Calculated properties

crystal, space group, case, functional, calculated band gap [eV]
C5HfTa2V2, "Immm, #71", "(010)-oriented surface, 8.8 Å thick film", PBEsol, 0.0